Calculated properties

optB88-vdW gives MgVAsO6 (Cm) (at 1.5 GPa) a directional harmonic mean hole mass ⟨1/m_h*⟩⁻¹ of 2.100 m0.
DFT-PBE gives SnSi3O8 (Fmm2) a maximum first-shell bond length around oxygen of 1.642 Å.
PBE+U gives KMgFeF6 (Imma) a volume of 16 Å^3/atom.
In the lab, unstrained AlPO4 (phase not stated) shows an optical gap of 8.1 eV. HSE06@PBE gives berlinite AlPO4 (shear strain of +3.6% between the [1-100] and [11-20] directions) a computed energy band gap of 7.4 eV.